Calculated properties

According to r²SCAN, MgAgAu in P3̄m1 has a formation energy per atom of -0.37 eV/atom.